Simulation summary

At the r²SCAN+rVV10 level, CsBSe3 (space group P21/c) shows an electron mass (at 19° from c) of 2.2 m_e, an electron mass (along b) of 2.2 m_e and an electron mass (at 19° from the normal to the bc plane) of 5.3 m_e. According to DFT (r2SCAN), Cr2GeS6Tl2 (space group C2/m) has an electron mass (at 15° from [101]) of 1.5 m_e, an electron mass (along b) of 1.7 m_e and an electron mass (along [10−1]) of 5.0 m_e. According to r²SCAN+U, Zn2Ni3O8 (space group C2/m) has an electron mass (at 28° from the normal to the ab plane) of 1.2 m_e, an electron mass (along b) of 1.9 m_e and an electron mass (at 28° from a) of 2.2 m_e. At the DFT (r2SCAN) level, LaPS (space group Pnma) shows an electron mass (along b) of 0.35 m_e, an electron mass (along a) of 0.37 m_e and an electron mass (along c) of 0.40 m_e. At the r²SCAN+U+rVV10 level, Br9CaK3Mn2 (space group P-3m1) shows an electron mass (in the ab plane) of 1.2 m_e and an electron mass (along c) of 1.7 m_e. At the r²SCAN+rVV10 level, C7H15NO4 (space group P21) shows an electron mass (at 17° from a) of 22 m_e, an electron mass (along b) of 25 m_e and an electron mass (at 17° from the normal to the ab plane) of 28 m_e. At the r²SCAN+rVV10 level, C6H15ClN4O2 (space group P1) shows an electron mass (along [110]) of 4.3 m_e, an electron mass (at 18° from the normal to the ab plane) of 13 m_e and an electron mass (at 31° from [1−11]) of 40 m_e. According to DFT (r2SCAN), P3YZn3 (space group P63/mmc) has an electron mass (in the ab plane) of 0.40 m_e and an electron mass (along c) of 1.4 m_e. At the r²SCAN+rVV10 level, CaSn2F6 (space group P-1) shows an electron mass (at 8° from b) of 0.51 m_e, an electron mass (at 5° from a) of 1.3 m_e and an electron mass (at 3° from the normal to the ab plane) of 20 m_e. At the DFT (r2SCAN) level, La2Fe2S5 (space group Cmc21) shows an electron mass (along a) of 1.4 m_e, an electron mass (along b) of 12 m_e and an electron mass (along c) of 42 m_e. At the r²SCAN+rVV10 level, C10H8O4N6 (space group P-1) shows an electron mass (at 12° from a) of 1.0 m_e and an electron mass (at 19° from the normal to the ac plane) of 4.9 m_e. According to r²SCAN+U+rVV10, CrF6H8N2 (space group P-3m1) has an electron mass (along c) of 4.4 m_e.